Q: What does r²SCAN+D3(BJ) give for BiSbSTe$_2$ (Cm, no. 8) (+1% uniaxial strain along [010])?
A: The lowest zone-center optical phonon frequency (negative if imaginary) is -40.61 cm⁻¹.

Q: What does PET-MAD-S 1.6 (machine-learned potential) give for InHg$_2$AgSe$_4$ (I-42m, no. 121) (-3% biaxial strain in the (001) plane)?
A: The atomic volume is 28.4 Å³/atom.

Task: estimate the r²SCAN+D3(BJ) result for In2Ga2S3Se (Cm) (+2% biaxial strain in the (100) plane).
Answer: largest Ga–ligand distance in the first coordination shell 2.620 angstrom and strain perpendicular to the (100) plane -1.302 %

Task: estimate the GGA-PBEsol result for MgLiNaS$_2$ (P3m1, no. 156).
Answer: C$_{33}$ 53.03 GPa, C$_{44}$ 20.48 GPa, ν (Hill average) 0.260, longitudinal sound velocity v$_l$ (polycrystalline) 5.745 km/s, v$_t$ (polycrystal) 3.270 km/s and Debye temperature derived from elastic moduli 403.7 K

Task: estimate the GGA-PBEsol result for TlLaSSe (P-6m2, no. 187).
Answer: electron effective mass 1.00 m_0

Q: What does r²SCAN+rVV10 give for NiNbTi (I4mm, no. 107)?
A: The D(E) averaged from about 0.2 eV below to about 0.2 eV above E$_F$ is 0.715 states/eV per atom, the Fermi velocity averaged over the Fermi surface is 3.343 10⁵ m/s, the unscreened plasma energy averaged over polarisation directions is 4.075 eV, the in-plane Drude plasma frequency is 4.122 eV, the c-axis unscreened plasma energy is 3.978 eV and the direction-averaged ρλ is 12.30 10⁻¹⁶ Ω m².

Q: What does SevenNet-0 (machine-learned potential) give for Os3As2 (P-3m1)?
A: The lowest zone-center optical phonon frequency (negative if imaginary) is -46.25 cm⁻¹.

Q: What does HSEsol give for AlIrRuHf (F-43m, no. 216) (+2% uniaxial strain along [111], other dimensions held)?
A: The theoretical minimum direct band gap is 0.566 eV, the E$_{strained}$ − E$_{unstrained}$ is 7.630 meV per atom and the uniaxial stress σ (positive in tension) is 8.291 GPa.

Task: estimate the r²SCANh result for ordered Sn$_{0.2}$Si$_{0.3}$Ge$_{0.5}$ (R3m, no. 160) (+2.25% shear strain between [0001] and [1-100]).
Answer: theoretical minimum direct band gap 0.495 eV, E$_{strained}$ − E$_{unstrained}$ 1.747 meV per atom and τ$_{shear}$ 1.029 GPa

Q: What does PET-OMat-S (machine-learned potential) give for WNi$_3$B$_4$ (Cm, no. 8)?
A: The G$_{VRH}$ is 95.47 GPa, the Hill Young's modulus E$_H$ is 255.4 GPa, the Γ-point frequency of the computational cell's topmost phonon branch is 770.5 cm⁻¹, the energy of mixing ΔE$_{mix}$ (reference states: WB and NiB, both in space group Cmcm) is 79.83 meV per atom, the ν (Hill average) is 0.337 and the longitudinal sound velocity v$_l$ (polycrystalline) is 6.433 km/s.

Q: What does r2SCAN meta-GGA give for Ir3In (Pm-3m) (on the lattice of Pt3In)?
A: The mean nearest-neighbour (NN) spacing is 2.838 angstrom and the mean distance between the iridium site and the 12 closest atoms is 2.838 angstrom.

Task: estimate the LDA (VWN) result for argon (Pm-3n, no. 223) (at 3 GPa).
Answer: theoretical minimum direct band gap 8.064 eV
Experiment gives Ar (solid, Fm-3m) at ambient pressure a band gap of 13.85 eV (exciton series limit, solidified gas, electron energy loss).

Task: estimate the GGA-PBEsol result for palladium (Fm-3m, no. 225).
Answer: D(E) averaged from about 0.2 eV below to about 0.2 eV above E$_F$ 2.225 states/eV per atom, Fermi velocity averaged over the Fermi surface 2.983 10⁵ m/s, unscreened plasma energy averaged over polarisation directions 7.456 eV and direction-averaged ρλ 4.053 10⁻¹⁶ Ω m²
In the lab, it shows a plasma energy of 6.5 eV (crystalline, Drude fit).

Q: What does r²SCAN+D3(BJ) give for ZrHf$_2$SSe$_5$ (Cm, no. 8) (-2% biaxial strain in the (001) plane)?
A: The theoretical minimum direct band gap is 1.482 eV.

Q: What does HSE06 hybrid DFT give for GaNiZr$_4$ (I422, no. 97)?
A: The D(E) averaged from about 0.2 eV below to about 0.2 eV above E$_F$ is 0.833 states/eV per atom.

Q: What does optB88-vdW give for NiRuY$_2$ (P4/mmm, no. 123)?
A: The D(E) averaged from about 0.4 eV below to about 0.4 eV above E$_F$ is 0.483 states/eV per atom.

Task: estimate the GGA-PBEsol result for WS3 (Imma).
Answer: ΔE$_f$ -0.32 eV per atom

Task: estimate the GGA-PBEsol result for IrPbCsH$_6$ (P3m1, no. 156).
Answer: atomic volume 15.0 Å³/atom

Task: estimate the HSE06+BSE result for MgCN2 (P63/mmc).
Answer: binding energy of the first direct exciton 1.197 eV and real part of the complex refractive index at 589 nm with excitonic effects 1.893

Task: estimate the PET-OMat-S (machine-learned potential) result for Au$_2$Pt$_4$MnMgN$_2$ (I4/mmm, no. 139) (remark: not the ground state; without LO-TO splitting).
Answer: ω$_{max}$(Γ) 573 cm⁻¹

Q: What does HSE06 hybrid DFT give for Pd$_2$Cl$_5$F$_3$ (Cm, no. 8) (-2.4% biaxial strain in the (001) plane)?
A: The theoretical minimum direct band gap is 1.270 eV.

Task: estimate the SevenNet-0 (machine-learned potential) result for Ti2NbRuAl4 (Pmmm) (remark: doubtful: it relaxed to a cell whose proportions differ from the given one's by over 8%).
Answer: lowest zone-center optical phonon frequency (negative if imaginary) 72.86 cm⁻¹

Task: estimate the HSE06 hybrid DFT result for Mg$_2$Cd$_4$STe$_5$ (P3m1, no. 156).
Answer: theoretical minimum direct band gap 1.705 eV

Q: What does r2SCAN meta-GGA give for GaYCO (R-3m, no. 166) (remark: without LO-TO splitting)?
A: The ω$_{max}$(Γ) is 667 cm⁻¹.